Calculated properties

Compound	Space group	Functional	Result
YRu2Ga3	Cmcm	DFT-r2SCAN	occupation n_4p per Ga atom 2.1; occupied Ga 4p band centre relative to EF -3.27 eV
Cu₃Zr₅	P4/mmm	DFT-r2SCAN	minimum zirconium–copper bond distance d_min 2.83 Å
BaSr3Mn4O12	P-6m2	r²SCAN+U	mh* (ab plane) 1.7 m_0; mh* along c 3.2 m_0
Rb₁₀O₃Br₄	I4/mmm	DFT-HSE06	calculated smallest direct band-gap energy Eg,dir 1.68 eV; calculated Eg^SOC 1.68 eV
Sn2Te2Se	R-3m	r²SCAN+rVV10	DOS at EF with SOC 0.40 per eV per atom
Bi3Se2S2	C2/m	r²SCAN+rVV10	intensity reflection coefficient at 450 nm 48 %; intensity reflection coefficient at 550 nm 44 %; intensity reflection coefficient at 633 nm 38 %; intensity reflection coefficient at 650 nm 37 %
GaLaF₆	Fm3̄m	DFT-r2SCAN	C11 209 GPa; C12 22.7 GPa; C44 11.1 GPa
V₂CSe₂	P3̄m1	r²SCAN+rVV10	occupation n_3d per V atom 3.8; occupied V 3d band centre relative to EF -2.92 eV; occupation n_2p per C atom 3.4; occupied C 2p band centre relative to EF -4.36 eV; occupation n_4p per Se atom 4.3; occupied Se 4p band centre relative to EF -3.47 eV
Cr₄BaS₇	P2₁/c	DFT-HSE06	calculated smallest direct band-gap energy Eg,dir 1.56 eV
MnAg₂BaS₄	I222	DFT-r2SCAN	magnetisation μ0M 0.20 T; spin polarization ratio at the Fermi level 75 %
CuGdBaTeSe₂	Cmcm	r²SCAN+rVV10	electron effective mass along the a axis 0.36 m_0; electron effective mass along the c axis 0.95 m_0; electron effective mass me* along the b direction 1.3 m_0
Co₄Cs₇Se₈	C2/c	r²SCAN+rVV10	minimum cobalt–selenium bond distance d_min 2.32 Å; minimum cesium–selenium bond distance d_min 3.52 Å